DFT results

We ran r2SCAN on the (111) face of Cu3Au-type Zr$_3$In (Zr$_3$In-terminated, with Zr$_3$In beneath) and found that its Δz of surface Zr (positive away from the slab center) is -0.08 Å and its Δz of surface In (positive away from the slab center) is 0.10 Å. When the (221) face of Mo$_2$IrB$_2$ (space group Pnnm) (B-terminated, with Mo$_2$B beneath) is calculated with r2SCAN, the Δz of surface B (positive away from the slab center) is -0.08 Å. We ran r2SCAN on the (001) face of CaSn(AsO$_4$)$_2$ (space group C2/m) (terminated by half a plane of Ca, with O beneath) and found that its Δz of surface Ca (positive away from the slab center) is -0.38 Å. We ran r2SCAN on the (30$\bar{1}$) face of CeY$_3$S$_6$ (space group P2$_1$/m) (S-terminated, with 2 S beneath) and found that its Δz of surface S (positive away from the slab center) is -0.14 Å. We ran r2SCAN on the (100) face of Ti$_4$SiN$_2$ (space group Cmcm) (Ti$_4$SiN$_2$-terminated, with Ti$_4$SiN$_2$ beneath) and found that its Δz of surface N (positive away from the slab center) is -0.19 Å and its Δz of surface Si (positive away from the slab center) is 0.19 Å. When the (01$\bar{1}$) face of triclinic Mg$_2$B$_2$O$_5$ (O-terminated, with Mg beneath) is calculated with r2SCAN, the Δz of surface O (positive away from the slab center) is -0.06 Å. We ran r2SCAN+rVV10 on the (001) face of AgCd$_2$InS$_4$ (space group I$\bar{4}$2m) (terminated by half a plane of Cd, with 2 S beneath) and found that its Δz of surface Cd (positive away from the slab center) is -1.23 Å. When the (001) face of RbV$_3$O$_8$ (space group P2$_1$/m) (Rb-terminated, with 2 O beneath) is calculated with r2SCAN, the Δz of surface Rb (positive away from the slab center) is -0.28 Å. When the (010) face of La$_4$Ga$_2$O$_9$ (space group P2$_1$/c) (terminated by 2 Ga, with 2 O, half a plane of O, 2 O and 2 La beneath) is calculated with r2SCAN, the Δz of surface Ga (positive away from the slab center) is -0.45 Å. When the (111) face of BaNiS$_2$ (space group P4/nmm) (Ni-terminated, with Ba beneath) is calculated with r2SCAN, the Δz of surface Ni (positive away from the slab center) is -0.87 Å. When the (110) face of C$_3$H$_6$MnN$_4$O$_4$ (space group Pca2$_1$) (H-terminated, with H$_3$O beneath) is calculated with r2SCAN+rVV10, the Δz of surface H (positive away from the slab center) is -0.15 Å. When the (0001) surface of Y5Si3C (space group P63/mcm) (ending in half a plane of Y2C over Y3Si3) is calculated with r2SCAN, the Δz of surface Y (positive away from the slab center) is 0.01 Å and the Δz of surface C (positive away from the slab center) is -2.52 Å. We ran r2SCAN on the (10-10) surface of Sc3Mg3Rh2 (space group P-62m) (ending in half a plane of ScMg over Mg) and found that its Δz of surface Mg (positive away from the slab center) is -0.44 Å and its Δz of surface Sc (positive away from the slab center) is -0.50 Å. When the (001) surface of VO(PO4) (space group P4/n) (ending in O over V) is calculated with r2SCAN+rVV10, the Δz of surface O (positive away from the slab center) is 0.03 Å. We ran r2SCAN on the (110) surface plane of Cs3 F6 Tb1 (space group Fm-3m, #225) (top layer 2 F, then Cs3TbF2) and found that its Δz of surface F (positive away from the slab center) is -0.55 Å. When the (100) face of monoclinic ZnAs$_2$ (ZnAs-terminated, with 2 As beneath) is calculated with r2SCAN, the Δz of surface As (positive away from the slab center) is 0.16 Å and the Δz of surface Zn (positive away from the slab center) is -0.41 Å.